rev-vdW-DF2 run on Al(Me-amd)Cl2 adsorbed on Al-terminated RuAl(100), Me-amd: N,N'-dimethylacetamidinate (remark: this method missed its lab check) finished: energy of adsorption (negative = exothermic) = -2.37 eV, formation energy relative to Al(s), CH4(g), NH3(g), HCl(g) and H2(g) = -1.42 eV
DD-r2SCAN run on monoclinic hafnium oxide [P21/c, #14], point defect Mg_Hf, spin magnetic moments of 1 and 0 μB in charge states +1 and 0, respectively (remark: the same atoms are lower as another defect; the host also self-traps holes; from an extrapolated curve; such barriers missed their lab check, and real ones can be far lower) finished: classical activation energy for hole capture at charge 0, from the CC diagram = 0.00 eV, nonradiative hole capture barrier in the Marcus approximation, charge state 0 before capture = 0.01 eV
ωB97M-V/C-PCM//B3LYP-D4 run on Si–N bond cleavage by aqueous HF2⁻ in the silicon nitride cluster model Si(NH2)2F-NH2, with 3 extra explicit water molecules and 1 M etchant, via an associative route (remark: this method missed its lab check; the change with temperature is unreliable; ωB97M-V's Si-N barriers are far below those from measured etch rates) finished: base-10 logarithm of the per-bond Eyring rate in s⁻¹ at 80 °C and an etchant concentration of 1 mol L⁻¹ = 3.6
DFT (r2SCAN) run on iridium [Fm-3m, #225], freestanding 0.19 nm (100) film, 1 ML thick (remark: not checked against measurements; the relaxation wasn't fully converged; magnetic here, unlike the bulk, perhaps spuriously) finished: per-atom excess energy E_exc vs. bulk (0 K) = 2.986 eV atom⁻¹, effective surface energy γ_eff at 0 K (excess energy per nominal area) = 3.22 J/m2
DFT (r2SCAN) run on ScAl intermetallic [Pm-3m, #221], point defect Al_i (remark: not checked against measurements) finished: migration volume = 4.1 Å3, attempt frequency from Vineyard theory = 14 THz, magnitude of the imaginary frequency at the saddle point = 1.8 THz
harmonic transition-state theory on r2SCAN+rVV10//rev-vdW-DF2 run on reaction Ti(N(CH3)2)3(NH2)(Cp)* → Ti(N(CH3)2)3Cp(NH)* + H* on N/Ti-terminated TiN(100) (remark: the same calculation in rev-vdW-DF2 missed its lab check on barriers) finished: log10 of the forward rate coefficient in s⁻¹ at 200 °C = 2.6, log10 of the forward rate coefficient in s⁻¹ at 300 °C = 4.3, log10 of the forward rate coefficient in s⁻¹ at 400 °C = 5.5, log10 of the reverse reaction rate per site in s⁻¹ at unit coverages and 300 °C = 5.8
hybrid DFT (HSE06) run on wurtzite ZnO with Ca on 4.17% of the cation sites, stress-free, one quasi-random Zn46Ca2O48 cell, single domain (remark: not checked against measurements) finished: elastic stiffness constant C11 = 206 GPa, elastic stiffness constant C12 = 118 GPa, elastic stiffness constant C13 = 104 GPa, elastic stiffness constant C33 = 204 GPa, elastic stiffness constant C44 = 42 GPa
r2SCAN+rVV10 run on organosilicate glass (SiCOH) with CH2 as a quarter of its bridges (modelled as Si32C16O48H32), one triplet O2 molecule, at one cell's lowest site, centred 3.05 Å from the nearest atom of the undisturbed glass, closest contact O to H 2.65 Å, at rest (remark: the glass is a bond-switching model; the search can miss sites where the gas takes an electron or reacts) finished: guest harm. vib. freq. (highest, glass fixed) = 1630 1/cm, 2nd highest guest harmonic frequency in the frozen-host approximation = 90 1/cm, harmonic wavenumber ν̃ of the 3rd highest guest mode in a rigid glass matrix = 70 1/cm, 4th highest harmonic normal-mode frequency of the gas species with the glass network fixed = 60 1/cm, 5th highest harmonic normal-mode frequency of the gas species with the glass network fixed = 50 1/cm, 6th highest harmonic normal-mode frequency of the gas species with the glass network fixed = 30 1/cm